First-principles data

formula	symmetry	system	method	result
AgNaRb2Se4Ti	C222, no. 21	-	rVV10	E_f -1.05 eV atom⁻¹
TaNb3RuN5	P3m1	-	r2SCAN	D(E) averaged from about 0.2 eV below to about 0.2 eV above EF 0.414 states/eV per atom
Mg2ZnCd3Se4Te2	P1	-	r2SCAN	E_f -0.91 eV atom⁻¹
CaYRh2	Fm-3m	on the lattice of CaYPt2	HSE06	D(E) averaged from about 0.2 eV below to about 0.2 eV above EF 0.298 states/eV per atom; avg. Fermi velocity vF 9.001 10⁵ m/s